Computed values

PET-OMat-S (machine-learned potential) gives Mn substituting for In in alpha′-Ag3In (Pm-3m) (1 in 8) a substitution energy of 0.7 eV.
DFT-HSE06 predicts that Pb_{Bi} in HfZrBi (Pnma) (1 in every 8 substituted) has a substitution energy of 0.5 eV.